rhombohedral ScBi2FeO6 in #146, under biaxial strain of +2.25% in the (0001) plane by PET-OMat-S (machine-learned potential) (remark: not the ground state) => E_strained − E_unstrained 11.25 meV/atom, mean in-plane normal stress in the tension-positive convention 5.669 GPa
trigonal SnSi3 in #156, +1.6% [11-20] uniaxial strain, lateral dimensions fixed by GFN1-xTB (tight binding) => E_strained − E_unstrained 2.152 meV/atom, uniaxial stress (tension positive) 1.791 GPa
tetragonal KLaSn2O6 in #123, -1.5% uniaxial strain parallel to [001] by SevenNet-l3i5+D3(BJ) (machine-learned potential) => E_strained − E_unstrained 2.499 meV/atom, uniaxial stress (tension positive) -4.039 GPa
WMo4 in Fmmm, +1% biaxial strain in the (001) plane by EAM (force field) => E_strained − E_unstrained 4.476 meV/atom, mean in-plane normal stress in the tension-positive convention 4.487 GPa
orthorhombic TiCoIrAl in #47, under biaxial strain of +1% in the (010) plane by PBE (remark: doubtful) => E_strained − E_unstrained 2.449 meV/atom
beta-BiI in #12, ε_biax = +3.6% in the (100) plane, all other strains zero by r2SCAN+D3(BJ) => E_strained − E_unstrained 12.23 meV/atom, mean in-plane normal stress in the tension-positive convention 1.214 GPa
tetragonal Hf2ZrTiO8 in #111, -3% [110] uniaxial strain, lateral dimensions fixed by MACE-MPA-0 (machine-learned potential) => E_strained − E_unstrained 8.454 meV/atom, uniaxial stress (tension positive) -8.425 GPa
trigonal Ga3As2Sb in #156, under biaxial strain of +1% in the (0001) plane by PBE => E_strained − E_unstrained 1.704 meV/atom, mean in-plane normal stress in the tension-positive convention 1.153 GPa
Cs6OBr4 in R-3c, +1.6% biaxial strain in the (0001) plane by PBE => E_strained − E_unstrained 1.193 meV/atom, mean in-plane normal stress in the tension-positive convention 0.270 GPa
monoclinic Nb2AsP in #8, +1% uniaxial strain parallel to [100] by PET-OMAD-S (machine-learned potential) => E_strained − E_unstrained 0.750 meV/atom, uniaxial stress (tension positive) 1.513 GPa
cubic Ca2HgSb in #225, ε_biax = +3% in the (111) plane, all other strains zero by PET-OMat-S (machine-learned potential) => E_strained − E_unstrained 11.54 meV/atom, mean in-plane normal stress in the tension-positive convention 2.017 GPa
cubic perovskite BaZrO3, under biaxial strain of -0.8% in the (110) plane by rigid-ion Morse (force field) => E_strained − E_unstrained 2.061 meV/atom, mean in-plane normal stress in the tension-positive convention -2.837 GPa
Cu2GaInSe4 in I-4, +2.4% biaxial strain in the (001) plane by r2SCAN (remark: doubtful: it includes the strain energy of another functional's geometry) => E_strained − E_unstrained 2.606 meV/atom
NaNbO3 in R3c, +0.75% uniaxial strain along [0001] by PBE => E_strained − E_unstrained 0.260 meV/atom, uniaxial stress (tension positive) 1.096 GPa
GeSe, two-dimensional structure, -2% in-plane biaxial strain by PBE => E_strained − E_unstrained 6.190 meV/atom, mean normal membrane stress (tension positive) -1.240 N/m
rhombohedral Al3Ni2 in #166, +2% uniaxial strain parallel to [0001] by EAM (force field) => E_strained − E_unstrained 2.666 meV/atom, uniaxial stress (tension positive) 3.003 GPa